Simulation summary

amorphous ternary oxide containing indium and gallium in a mole ratio of 2 to 1, O atom (neighbours In at 2.12 Å (which has 5 O), In at 2.13 Å (5 O), Ga at 2.20 Å (5 O), In at 2.38 Å (6 O); 2.22 Å from the defect) at an O vacancy (charge +2; the missing O was bonded to 4 In; nearest metals In at 2.2 Å, In at 2.3 Å, In at 2.3 Å, In at 2.5 Å and In at 3.6 Å); LAK ΔSCF on r²SCAN geometries (remark: not checked against measurements; a learned potential made the glass; without the cell's charged background, about 0.2 eV higher per unit of positive charge); ΔE_B(O 1s) with respect to the pristine-film O average 0.16 eV
amorphous InGaZnO4 capped with amorphous Al2O3, O atom (bonded to 3 Al at 1.75 to 2.02 Å; 2.8 Å from the defect's centre; 3.1 Å into the amorphous Al2O3 from the interface) at an O vacancy (charge 0; 2.0 Å into the amorphous Al2O3 from the interface) in a stack; HSE06 ΔSCF (remark: atoms' shifts narrowly missed their lab check; one small model of the interface; includes a wider rearrangement of the stack; not converged with the cell's size); O 1s CLS vs. mean BE inside defect-free a-Al2O3 0.03 eV
amorphous ternary oxide containing gallium and zinc in a mole ratio of 1 to 2, O atom (neighbours Ga at 1.85 Å (which has 4 O), Ga at 1.92 Å (4 O), Ga at 2.00 Å (4 O); 2.51 Å from the defect) at interstitial H (charge -1; as H on metal; nearest metals Zn at 1.7 Å, Ga at 1.8 Å, Ga at 2.7 Å, Zn at 2.8 Å and Zn at 3.0 Å); LAK ΔSCF on r²SCAN geometries (remark: not checked against measurements; a learned potential made the glass; usually not the lowest form at this charge; includes a lasting rearrangement of the glass; without the cell's charged background, about 0.2 eV higher per unit of positive charge); ΔE_B(O 1s) with respect to the pristine-film O average 0.60 eV
amorphous HfO2 on monolayer MoS2, O atom (bonded to 1 O at 1.46 Å and 3 Hf at 2.09 to 2.29 Å; 1.5 Å from the defect's centre; 2.4 Å into the amorphous HfO2 from the interface) at an O dangling bond (backed by three Hf) (charge +1; 1.5 Å into the amorphous HfO2 from the interface) in a stack; r²SCAN ΔSCF on HSE06+D3(BJ) geometries (remark: atoms' shifts narrowly missed their lab check; one small model of the interface; the defect has rebonded away from its first site); O 1s CLS vs. mean BE inside defect-free a-HfO2 2.81 eV
α-Al2O3, complex of a fluorine dopant on an oxygen site and an yttrium dopant on an aluminum site, charge +1, atom: O with 3 Al at 1.84 to 1.94 Å and 1 Y at 2.28 Å, 2.3 Å from the defect; r²SCAN ΔSCF (remark: such values missed their lab check); O 1s core-level binding energy shift from the defect-free crystal 0.17 eV; initial-state component of the oxygen 1s XPS chemical shift, referenced to the defect-free host 0.32 eV; ΔE_B(O 1s) due to final-state effects (vs. the pristine host) -0.15 eV
amorphous InGaZnO_x (In/Ga/Zn molar ratio 2/1/3), O atom (of a hydroxyl; neighbours In at 2.15 Å (which has 6 O), In at 2.17 Å (5 O), In at 2.40 Å (6 O); H at 0.994 Å; 0.99 Å from the defect) at interstitial H (charge +1; as a hydroxyl; nearest metals In at 2.6 Å, Ga at 2.6 Å, In at 2.7 Å, In at 3.1 Å and In at 3.2 Å); LAK ΔSCF on r²SCAN geometries (remark: a learned potential made the glass; includes a lasting rearrangement of the glass; without the cell's charged background, about 0.2 eV higher per unit of positive charge); ΔE_B(O 1s) with respect to the pristine-film O average 1.38 eV
orthorhombic HfO2(100)/amorphous Al2O3 stack, O atom (bonded to 2 Al at 1.83 to 1.98 Å and 2 Hf at 2.12 to 2.25 Å; at the interface) in a stack; PBEsol ΔSCF on HSE06 geometries (remark: atoms' shifts narrowly missed their lab check; one small model of the interface); core-level O 1s binding-energy shift (relative to the mean line inside the atom's own layer) 0.86 eV; initial-state part of the O 1s shift (relative to the mean line inside the atom's own layer) 0.36 eV; final-state (screening) part of the O 1s shift (relative to the mean line inside the atom's own layer) 0.50 eV
F-terminated m-HfO2(-111) (18.3 F nm⁻²), O atom (bonded to C and Si, and to Hf of the surface) of intact adsorbed SiMe3(OMe), coverage = 0.76/nm2; PBEsol ΔSCF on r²SCAN+rVV10 geometries (remark: not checked against measurements; the surface is metastable, as it has a lower form; a bond of the surface opens); core-level O 1s binding-energy shift (relative to O bonded to C and Si in gaseous SiMe3(OMe)) 2.44 eV
amorphous Ga-Zn oxide (Ga:Zn = 2:1), O atom (of a hydroxyl; neighbours Ga at 1.88 Å (which has 4 O), Ga at 1.93 Å (5 O); H at 0.973 Å; 0.97 Å from the defect) at interstitial H (charge +1; as a hydroxyl; nearest metals Ga at 2.5 Å, Ga at 2.6 Å, Ga at 2.7 Å, Zn at 2.9 Å and Ga at 2.9 Å); r²SCAN ΔSCF (remark: a learned potential made the glass; includes a lasting rearrangement of the glass; without the cell's charged background, about 0.2 eV higher per unit of positive charge); ΔE_B(O 1s) with respect to the pristine-film O average 1.61 eV
Si0.5Ge0.5(001)/SiO2 heterostructure with the Si0.5Ge0.5 epitaxially strained to Si, O atom (bonded to 2 Si at 1.64 to 1.65 Å with an angle of 134°; 2.5 Å from the defect's centre; 2.1 Å into the amorphous SiO2 from the interface) at an O vacancy (charge 0; 0.7 Å into the amorphous SiO2 from the interface) in a stack; r²SCAN ΔSCF on HSE06 geometries (remark: atoms' shifts narrowly missed their lab check; one small model of the interface; the alloy is an ordered stand-in); O 1s CLS vs. mean BE inside defect-free a-SiO2 -0.55 eV
β-Ga2O3, complex of a calcium dopant on a gallium site and a hafnium dopant on a gallium site, charge 0, on the Ga site with 6 O at 1.94 to 2.07 Å, atom: O with 2 Ga at 1.86 to 2.02 Å, 1 Hf at 2.09 Å and 1 Ca at 2.35 Å, 2.1 Å from the defect; PBEsol ΔSCF on r²SCAN geometries (remark: such values missed their lab check); ΔE_B(O 1s) relative to the same site in the perfect lattice -0.09 eV; O 1s core-level shift with respect to the site-averaged pristine bulk value 0.02 eV
antiferrodistortive SrTiO3, mercury dopant on a titanium site, charge -2, atom: O with 1 Ti at 1.80 Å, 1 Hg at 2.23 Å and 3 Sr at 2.49 to 2.91 Å, 2.2 Å from the defect; PBEsol ΔSCF on r²SCAN geometries (remark: such values missed their lab check); ΔE_B(O 1s) relative to the same site in the perfect lattice -0.11 eV; O 1s core-level shift with respect to the site-averaged pristine bulk value -0.10 eV